DFT results

crystal; space group; system; functional; remark; result
chalcopyrite CuBS2; -; -0.8% equibiaxial strain in (100); PET-OMAD-S (machine-learned potential); -; "strain energy 0.937 meV/atom; average of the two in-plane principal stresses (tension taken as positive) -1.380 GPa"
orthorhombic Pd2Pt6Si; Immm; -1.5% strain along [010], no Poisson relaxation; PET-MAD-S 1.6 (machine-learned potential); -; "strain energy 3.265 meV/atom; σ (uniaxial, tension positive) -4.829 GPa"
tetragonal NaCaIrH6; P4/nmm; +0.8% equibiaxial strain in (001); CHGNet 0.3.0 (machine-learned potential); -; "strain energy 0.221 meV/atom; average of the two in-plane principal stresses (tension taken as positive) 0.411 GPa"
orthorhombic GeAsSe; Pnna; +4.5% strain along [100], no Poisson relaxation; PET-MAD-S 1.6+D3(BJ) (machine-learned potential); -; "strain energy 10.49 meV/atom; σ (uniaxial, tension positive) 2.873 GPa"
monoclinic Hg3Cu7; C2/m; +3% uniaxial strain parallel to [001]; DFT-PBEsol; doubtful; strain energy 2.962 meV/atom
monoclinic Ti2W5; C2/m; +0.8% uniaxial strain parallel to [010]; PET-OMat-S (machine-learned potential); -; "strain energy 0.746 meV/atom; σ (uniaxial, tension positive) 1.848 GPa"
YbMn2Ge2; I4/mmm; -0.8% biaxial strain in the (001) plane; PET-OMat-S (machine-learned potential); not the ground state; "strain energy 1.366 meV/atom; average of the two in-plane principal stresses (tension taken as positive) -1.692 GPa"
monoclinic Ni2Fe; P2/m; +1.8% shear deformation between [010] and [001]; CHGNet 0.3.0 (machine-learned potential); -; "strain energy 0.357 meV/atom; shear stress 0.582 GPa"
orthorhombic CdZn2STe2; C222; -2% equibiaxial strain in (001); DFT-r2SCAN; -; "strain energy 5.650 meV/atom; average of the two in-plane principal stresses (tension taken as positive) -1.878 GPa"
triclinic AlIn2Se3; P1; +2.4% uniaxial strain parallel to [010]; SevenNet-0+D3(BJ) (machine-learned potential); -; "strain energy 2.825 meV/atom; σ (uniaxial, tension positive) 1.328 GPa"
tetragonal CdHg4Se5; I-4; (001) in-plane biaxial strain of -4.5%, no out-of-plane cell relaxation; DFT-PBEsol; -; "strain energy 44.98 meV/atom; average of the two in-plane principal stresses (tension taken as positive) -6.060 GPa"
rhombohedral Hg3Zn2S5; R3m; -1% equibiaxial strain in (11-20); DFT-PBEsol; -; "strain energy 1.564 meV/atom; average of the two in-plane principal stresses (tension taken as positive) -1.029 GPa"
monoclinic CaNbVO6; Cm; +3% shear deformation between [010] and [100]; PET-OMat-S (machine-learned potential); -; "strain energy 1.754 meV/atom; shear stress 1.379 GPa"
orthorhombic CN6O; Pnma; +0.75% equibiaxial strain in (001); rev-vdW-DF2; doubtful: the pseudopotential, basis or grid may have caused an error; "strain energy -0.110 meV/atom; average of the two in-plane principal stresses (tension taken as positive) 0.164 GPa"
B27-TiB; -; +4.5% strain along [100], no Poisson relaxation; SevenNet-l3i5 (machine-learned potential); -; "strain energy 22.34 meV/atom; σ (uniaxial, tension positive) 14.35 GPa"
CdZn2SeTe2; P3m1; +1.5% uniaxial strain along [11-20]; DFT-PBEsol; -; "strain energy 0.973 meV/atom; σ (uniaxial, tension positive) 0.787 GPa"